r2SCAN gives LaTiAsH [P4/nmm] a density of 6.03 g/cm³, a cohesive energy of 4.55 eV/atom and a states at Fermi level of 0.424 per eV per atom.
r2SCAN gives CrCl [I-4m2] a density of 3.41 g/cm³, an energy above competing phases of 477 meV/atom and a cohesive energy of 2.97 eV/atom.